Computed values

* F/AlN(0001) at θ = 0.75 F per surface Al, C atom (in C2H6Ga; bonded to 3 H and Ga, and to Al of the surface) of reacted GaMe3 (split into C2H6Ga (on Al and F) and CH3 (on Al)), at a coverage of 1.00/nm²: r2SCAN ΔSCF on r2SCAN+rVV10 geometries (remark: its lab check passed, but had no case like this; the slab has an unscreened polarization field; the slab's own field lowers the top's lines by roughly 0.55 eV against the substrate's; other products may be lower) C 1s BE (vs. E_vac of the adsorbate-free surface, one-point calibration to experiment) 290.47 eV
* H-Ge(111) surface with each top Ge atom singly terminated, etch step (*Ge)SiH3 + HF(g) → *GeH + SiH3F(g) (HF breaking the last Si-Ge back bond), A_cell = 1.25 nm²: r2SCAN+rVV10 (remark: not checked against measurements) pre-reaction adsorption energy (negative = favorable) -0.18 eV, E(separated products) − E(separated reactants) -0.84 eV, reaction energy ΔEr (free reactants to adsorbed products, desorption excluded) -0.94 eV, desorption energy E_des of the volatile product 0.10 eV